Calculated properties

## SiH2I2 + SiH4 → SiH3SiHI2 + H2 (silylation, gas phase)
ωB97X-D3(BJ) results
Si-Si distance (new bond in the first product): 2.32 Å
Si-Si Mayer bond order (new bond in the first product): 0.93
Hirshfeld partial charge on Si at the reaction center of the first product: 0.16 e
new H-H bond length (product 2): 0.76 Å
Mayer bond order of the new H-H bond in the second product: 1.00

## reactant complex of the gas-phase oxidative addition Ru(C2H5)Cp(CO) + Si2H6 → Ru(C2H5)(SiH3)2Cp(CO), singlet
ωB97X-D3(BJ) results
interatomic distance for the Si–Si bond that undergoes cleavage: 2.33 Å
Mayer bond index of the scissile Si–Si bond: 0.94
Ru···Si separation for the shorter bond made in the reaction: 2.37 Å
Ru–Si bond order (Mayer) for the shorter of the bonds formed in the reaction: 0.77
bond distance d_Ru–Si of the longer bond created by the reaction: 3.78 Å
MBO of the longer Ru–Si bond formed by the reaction: 0.03

## first transition state in the aqueous oxidation of the Si-Si bond of Si(SiH3)2(OH)-SiH3 (a cluster model of silicon) by ClO⁻, 3 further explicit waters, etchant at 1 mol/L, multistep oxidation; at this point: Si-O forms
B3LYP-D4/C-PCM results
length of the Si–Si bond to the leaving group: 2.348 Å
absolute value of the imaginary frequency: 56 cm^-1

## second transition state in the aqueous cleavage of the Si-Si bond of Si(SiH3)2(OH)-SiH3 (a cluster model of silicon) by F⁻, 1 further explicit water, etchant at 1 mol/L, associative path; at this point: Si-Si breaks
B3LYP-D4/C-PCM results
length of the Si–Si bond to the leaving group: 3.253 Å
absolute value of the imaginary frequency: 115 cm^-1

## the intermediate in the aqueous oxidation of the Si-Si bond of Si(SiH3)2(OH)-SiH3 (a cluster model of silicon) by H2O2, 6 further explicit waters, etchant at 1 mol/L, multistep oxidation; at this point: adduct
B3LYP-D4/C-PCM results
length of the Si–Si bond to the leaving group: 2.357 Å

## second transition state in the aqueous cleavage of the Si-Si bond of Si(SiH3)2(OH)-SiH3 (a cluster model of silicon) by water (helped by F⁻), 3 further explicit waters, etchant at 1 mol/L, direct path with no adduct; at this point: H transfer
B3LYP-D4/C-PCM results
length of the Si–Si bond to the leaving group: 4.065 Å
absolute value of the imaginary frequency: 1034 cm^-1

## the gas-phase oxidative addition Ir(MeCp) + Si2H6 → Ir(MeCp)(SiH3)2
ωB97X-D3(BJ) results
Si···Si separation in the product (cleaved bond): 3.10 Å
bond order (Mayer) of the cleaved silicon–silicon bond in the reaction product: 0.12
Ir-Si distance (shorter new bond in the product): 2.34 Å
Ir-Si Mayer bond order (shorter new bond in the product): 0.97
Ir-Si distance (longer new bond in the product): 2.35 Å
Ir-Si Mayer bond order (longer new bond in the product): 0.97

## fourth transition state in the aqueous cleavage of the Si-Si bond of SiH3-SiH3 (a cluster model of silicon) by HF2⁻, 3 further explicit waters, etchant at 1 mol/L, associative path; at this point: 2 H transfers
B3LYP-D4/C-PCM results
length of the Si–Si bond to the leaving group: 4.745 Å
absolute value of the imaginary frequency: 760 cm^-1

## the first transition state in the aqueous oxidation of the Si-Si bond of Si(SiH3)(PH2)(OH)-SiH3 (a cluster model of silicon with phosphorus) by H2O2, 3 further explicit waters, etchant at 1 mol/L, multistep oxidation; at this point: Si-O forms and 2 H transfers
B3LYP-D4/C-PCM results
length of the Si–Si bond to the leaving group: 2.367 Å
absolute value of the imaginary frequency: 191 cm^-1
internuclear distance of the nascent Si–O bond: 1.983 Å
angle between the forming bond and the leaving-group bond: 85 degrees

## gas-phase oxidative addition Ir(EtCp) + Si2H6 → Ir(EtCp)(SiH3)2
ωB97X-D3(BJ) results
Si···Si separation in the product (cleaved bond): 3.17 Å
bond order (Mayer) of the cleaved silicon–silicon bond in the reaction product: 0.10
r(Ir–Si) for the bond formed in the product: 2.35 Å
BO_Mayer(Ir–Si) of the new bond in the product: 0.99
net atomic charge of Ir in the product from Hirshfeld population analysis: 0.07 e

## second intermediate in the aqueous cleavage of the Si-Si bond of SiH2(SiH3)-SiH3 (a cluster model of silicon) by OH⁻ with N(CH3)4⁺, 3 further explicit waters, etchant at 1 mol/L, its parts already together, associative path; at this point: with the bond broken and a new group on the center
B3LYP-D4/C-PCM results
length of the Si–Si bond to the leaving group: 4.129 Å
Si–O distance to the incoming group: 1.664 Å
angle subtended at the central atom by the added group and the leaving group: 45 degrees

## second transition state in the aqueous oxidation of the Si-Si bond of SiH(OH)2-SiH3 (a cluster model of silicon) by peracetic acid, 3 further explicit waters, etchant at 1 mol/L, multistep oxidation; at this point: Si-O forms, Si-Si breaks, O-O breaks and H transfer
B3LYP-D4/C-PCM results
length of the Si–Si bond to the leaving group: 2.401 Å
absolute value of the imaginary frequency: 120 cm^-1

## third transition state in the aqueous cleavage of the Si-Si bond of SiH2(OH)-SiF3 (a cluster model of silicon) by HF, 3 further explicit waters, etchant at 1 mol/L, associative path; at this point: Si-O forms and H transfer
B3LYP-D4/C-PCM results
length of the Si–Si bond to the leaving group: 4.259 Å
absolute value of the imaginary frequency: 1102 cm^-1

## the sixth transition state in the aqueous cleavage of the Si-Si bond of Si(NH2)3-SiH3 (a cluster model of silicon-rich nitride) by HF, 3 further explicit waters, etchant at 1 mol/L, associative path; at this point: H transfer
B3LYP-D4/C-PCM results
length of the Si–Si bond to the leaving group: 4.261 Å
absolute value of the imaginary frequency: 1118 cm^-1

## first transition state in the aqueous cleavage of the Si-Si bond of SiH(OH)-SiH2 in the ring SiH(OH)(SiH2)3 (a cluster model of amorphous silicon) by HF2⁻, 3 further explicit waters, etchant at 1 mol/L, associative path; at this point: Si-F forms
B3LYP-D4/C-PCM results
length of the Si–Si bond to the leaving group: 2.360 Å
absolute value of the imaginary frequency: 36 cm^-1
internuclear distance of the nascent Si–F bond: 2.019 Å
angle between the forming bond and the leaving-group bond: 81 degrees

## first intermediate in the aqueous cleavage of the Si-Si bond of SiH2(SiH3)-SiH3 (a cluster model of silicon) by F⁻, 1 further explicit water, etchant at 1 mol/L, associative path; at this point: adduct
B3LYP-D4/C-PCM results
length of the Si–Si bond to the leaving group: 2.344 Å
Si–F distance to the incoming group: 1.906 Å
angle subtended at the central atom by the added group and the leaving group: 92 degrees

## third transition state in the aqueous cleavage of the Si-Si bond of Si(OSiH3)(SiH3)2-SiH3 (a cluster model of silicon under its native oxide) by F⁻, 3 further explicit waters, etchant at 1 mol/L, associative path; at this point: 2 H transfers
B3LYP-D4/C-PCM results
length of the Si–Si bond to the leaving group: 4.104 Å
absolute value of the imaginary frequency: 1499 cm^-1

## intermediate in the aqueous cleavage of the Si-Si bond of SiH2(SiH3)-SiH3 (a cluster model of silicon) by NH3, 3 further explicit waters, etchant at 1 mol/L, direct path with no adduct; at this point: with the bond broken and a new group on the center
B3LYP-D4/C-PCM results
length of the Si–Si bond to the leaving group: 3.987 Å
Si–N distance to the incoming group: 1.837 Å
angle subtended at the central atom by the added group and the leaving group: 93 degrees

## first transition state in the aqueous cleavage of the Si-Si bond of Si(OH)-Si under the dimer of a nine-atom cage cut from Si(100) and capped with H (a cluster model of silicon) by HF, 3 further explicit waters, etchant at 1 mol/L, associative path; at this point: Si-F forms and 2 H transfers
B3LYP-D4/C-PCM results
length of the Si–Si bond to the leaving group: 2.433 Å
absolute value of the imaginary frequency: 501 cm^-1
internuclear distance of the nascent Si–F bond: 1.996 Å
angle between the forming bond and the leaving-group bond: 177 degrees

## intermediate in the aqueous oxidation of the Si-Si bond of Si(OH)3-SiH3 (a cluster model of silicon) by H2O2, 4 further explicit waters, etchant at 1 mol/L, multistep oxidation; at this point: adduct
B3LYP-D4/C-PCM results
length of the Si–Si bond to the leaving group: 2.374 Å

## oxidative addition reaction [Rh(acac)] + Si2H6 → [Rh(SiH3)2(acac)] in the gas phase, acac: acetylacetonate
ωB97X-D3(BJ) results
length of the Si-Si bond of the second reactant that undergoes reaction: 2.33 Å
Mayer bond order of the reacting Si–Si bond in the second reactant: 0.95
Hirshfeld partial charge on Si at the reaction site of the second reactant: 0.2 e

## the transition state of the gas-phase addition OsO4 + Si2H6 → OsO2(SiH3O)2, singlet path
ωB97X-D3(BJ) results
d(Si–Si) of the breaking bond: 2.43 Å
Mayer bond-order index for the dissociating Si-Si bond: 0.71
distance between the Si and O atoms of the bond being made: 2.30 Å
Si–O Mayer bond order (forming bond): 0.29

## the second intermediate in the aqueous cleavage of the Si-Si bond of SiH2(OH)-SiH3 (a cluster model of silicon) by OH⁻, 3 further explicit waters, etchant at 1 mol/L, associative path; at this point: with the bond broken and a new group on the center
B3LYP-D4/C-PCM results
length of the Si–Si bond to the leaving group: 4.115 Å

## second intermediate in the aqueous oxidation of the Si-Si bond of Si(OH)3-SiH3 (a cluster model of silicon) by H2O2, 3 further explicit waters, etchant at 1 mol/L, multistep oxidation; at this point: adduct
B3LYP-D4/C-PCM results
length of the Si–Si bond to the leaving group: 2.351 Å